First-principles data

| Crystal | Symmetry | Theory | Lowest optical phonon at the zone centre (negative if imaginary) [cm⁻¹] |
|---|---|---|---|
| ordered ZnS0.5Se0.5 | R-3m | DFT-PBEsol | -54.70 |